{"compound": "wurtzite GaN", "space_group": "#186", "system": "In_{Ga}–Mg_{Ga}, charge 0, spin 1/2, about C1 symmetry, nucleus: N with 3 Ga at 1.91 Å and 1 Mg at 2.05 Å, with the most spin", "method": "HSE06 hybrid DFT", "remark": "may not be the lowest state of this charge; the cell is far too small for this state; sensitive to the k-mesh", "a_iso(¹⁴N) [MHz]": 2.69, "¹⁴N anisotropic hyperfine constant b (A∥ = a + 2b) [MHz]": 4.06, "¹⁴N NQCC [MHz]": -1.35, "EFG asymmetry parameter η": 0.03, "site spin magnetisation (Voronoi-cell integration) [electrons]": 0.077, "integrated s spin density inside the atomic PAW sphere [electrons]": 0.002}
{"compound": "wurtzite AlN", "system": "Mg_{Al}–Ti_{Al}, charge +1, spin 1/2, about Cs symmetry, nucleus: N with 3 Al at 1.91 Å and 1 Mg at 2.21 Å, with the most spin", "method": "DD-PBE0 on HSE06 geometries", "a_iso(¹⁴N) [MHz]": 16.0, "¹⁴N anisotropic hyperfine constant b (A∥ = a + 2b) [MHz]": 30.9, "¹⁴N NQCC [MHz]": 5.21, "site spin magnetisation (Voronoi-cell integration) [electrons]": 0.652}